First-principles data

formula  system  theory  remark  bond dissociation energy at 0 K [eV]
gas-phase dissociation Zn(EtCp)2 → Zn(EtCp) + EtCp  -  ωB97M-V//ωB97X-D3(BJ)  not checked against measurements  2.55
gas-phase dissociation HiPr-amd → iPr-amd + H  parent molecule: N,N'-diisopropylacetamidine  PBE0-D3(BJ)//ωB97X-D3(BJ)  not checked against measurements  3.94
IrOF → IrO + F (gas phase)  -  ωB97M-V//ωB97X-D3(BJ)  not checked against measurements; unsure, as CCSD(T) disagrees; a ground state's spin is unsure  5.13
the gas-phase dissociation AsOBr2 → AsBr2 + O  -  PBE0-D3(BJ)//ωB97X-D3(BJ)  not checked against measurements  3.30